a V_O–2H complex near the HfO2/GaN(0001) interface (a-HfO2/GaN(0001) Ga-face, interface 1, 0.8 Å into the a-HfO2) was studied in HSE (remark: one site in one model; includes a wider rearrangement of the stack; not checked against measurements), where its binding energy (positive if bound) relative to 2 separate atoms of interstitial H 4.6 Å into the amorphous HfO2 (Fermi level at the CBM of GaN) equals 0.25 eV.